| crystal | system | functional | Hirshfeld charge of the manganese atom [e] | Hirshfeld charge of the ethylcyclopentadienyl group [e] | total Hirshfeld charge on the hydroxido ligand [e] | Hirshfeld ρs(Mn) | Hirshfeld spin population on the ethylcyclopentadienyl ligand | Hirshfeld spin on the coordinated OH group |
|---|---|---|---|---|---|---|---|---|
| gaseous Mn(EtCp)(OH)⁻ | quintet, anion of: (ethylcyclopentadienyl)(hydroxo)manganese | ωB97X-D3(BJ) | -0.03 | -0.57 | -0.40 | 3.91 | 0.05 | 0.04 |